Computed values

Task: estimate the r2SCAN+rVV10//rev-vdW-DF2 result for Al(CH3)2/Al3Sc(111) with mixed Al/Sc termination (remark: the same calculation in rev-vdW-DF2 missed its lab check).
Answer: E_form (ref. Al(s), CH4(g), H2(g)) 0.33 eV

Q: What does rev-vdW-DF2 give for the CH3C(CH3)CH3 adsorbate on an ε-TaN(10-11) slab with N termination (remark: this method missed its lab check)?
A: The formation energy (reference species: CH4(g), H2(g)) is 1.62 eV.

Task: estimate the optB88-vdW//rev-vdW-DF2 result for CH3CH2CHC(ads) on Ru(10-15) (remark: the same calculation in rev-vdW-DF2 missed its lab check).
Answer: formation energy (reference species: CH4(g), H2(g)) 2.27 eV

Task: estimate the optB88-vdW//rev-vdW-DF2 result for H* on Ir(111) with 3.9 pre-adsorbed CH3C* per nm² (in-plane cell area 1.03 nm²) (remark: the same calculation in rev-vdW-DF2 missed its lab check on clean surfaces).
Answer: H2(g)-referenced formation energy -0.43 eV and coverage-induced change in adsorption energy from the clean surface (positive if weaker) 0.04 eV

Q: What does rev-vdW-DF2 give for CH3N(C)CH2 adsorbed on Co(0001) (remark: this method missed its lab check)?
A: The ΔE_form with CH4, NH3 and H2 gases as the energy reference is 3.37 eV.

Q: What does r2SCAN+rVV10//rev-vdW-DF2 give for CH adsorbed on Si-terminated PtSi(011) (axes b < a < c) (remark: the same calculation in rev-vdW-DF2 missed its lab check; the surface itself rearranges)?
A: The formation energy (reference species: CH4(g), H2(g)) is 2.08 eV.

Q: What does HISS give for an O vacancy near the interface of Hf0.5Zr0.5O2/SiO2 on Si(001) (3.7 Å into the amorphous Hf0.5Zr0.5O2 from interface 3, the second interface of SiO2 with Hf0.5Zr0.5O2, at a site bonded to 2 Hf + 1 Zr, Fermi level at the VBM of Si, against O2 molecules) (remark: one site in one model; not converged with the cell's size; not checked against measurements)?
A: The formation energy, charge state +1 is 5.93 eV.

Task: estimate the HISS result for the Cl_O defect in a-In-Ga-Zn-O with a cation ratio of In:Ga:Zn = 2:3:1 (in place of an O atom that was bonded to Ga at 1.85 and 2.02 Å and In at 2.09 Å, Fermi level at the bottom of the conduction band, with 1/2 Cl2 and 1/2 O2 as references) (remark: a learned potential made the glass; not checked against measurements; one site in one model).
Answer: formation energy of the defect in the +1 charge state 1.73 eV and formation energy of the defect in the -1 charge state 3.83 eV

Q: What does HSE06 give for the N_O defect in a-In-Ga-Zn-O with a cation ratio of In:Ga:Zn = 4:2:3 (relative to half a molecule each of N2 and O2, electron chemical potential at the CBM, O site with original nearest neighbours Ga at 1.89, 1.92 Å and In at 2.29, 2.30 Å) (remark: a learned potential made the glass; not checked against measurements, and a related check on crystals missed; one site in one model)?
A: The formation energy of the defect in the +1 charge state is 5.00 eV and the formation energy of the defect in the -1 charge state is 3.56 eV.

Q: What does rev-vdW-DF2 give for Ti(CH3CH(CH3)O)2 adsorbed on Al-terminated γ-TiAl(110) (remark: this method missed its lab check)?
A: The formation energy relative to Ti(s), CH4(g), H2O(g) and H2(g) is 0.40 eV.

Task: estimate the rev-vdW-DF2 result for CH3CH(CH2)NCHCNC(CH2)CH3 adsorbed on δ-Ni2Si(100) (b < a < c setting) with Ni termination (remark: this method missed its lab check).
Answer: ΔE_form with CH4, NH3 and H2 gases as the energy reference 7.81 eV

Q: What does HISS give for a self-trapped hole center in the peroxide configuration (q = +2) in a low-density (5.53 g/cm³) a-InGaZnO4 model (on atoms up to a few Å from a valence-band-edge O atom initially bound to Ga at 1.84 Å and to Zn at 1.87 and 1.91 Å, Fermi energy at the conduction band edge, with respect to the perfect film) (remark: a learned potential made the glass; not checked against measurements, and a related check on crystals missed; one site in one model)?
A: The formation energy of the defect in the +2 charge state is 4.46 eV.